Computed values

| Compound | Space group | Case | Method | Result |
|---|---|---|---|---|
| ordered Hg0.5Zn0.5S | P6_3mc, No. 186 | - | DFT (r2SCAN) | computed band-gap energy 0.78 eV |
| AgYO2 | P6_3/mmc, No. 194 | ε_biax = +3.6% in the (0001) plane, all other strains zero | optB88-vdW | energy relative to the unstrained structure 28.41 meV/atom; mean in-plane stress σ_∥ (positive = tensile) 7.048 GPa |
| Sc2In2AlN5 | Imm2 | - | DFT-PBEsol | conduction-band effective mass 0.37 m0 |
| Mg14SnSb | Amm2 | - | DFT-PBEsol | a 10.08 Å; length of lattice vector b 6.797 Å; c lattice constant 10.63 Å; calculated density 2.649 g cm⁻³; mean nearest-neighbour (NN) spacing 3.113 Å; min. Sn–1NN distance 3.127 Å |